Calculated properties

With DFT-r2SCAN, we obtain for Pb2Sn4S3Se3 (Pm) (remark: doubtful: the k-points may have missed a band edge, or a crossing of bands) a calculated largest energy gap near the Fermi level of 1.006 eV and a calculated highest occupied to lowest unoccupied eigenvalue gap of 1.006 eV.